Calculated properties

| Compound | Symmetry | Method | Remark | Highest zone-center phonon [cm⁻¹] |
|---|---|---|---|---|
| Sc2InLaO6 | R32 | MACE-MPA-0 (machine-learned potential) | without LO-TO splitting | 640 |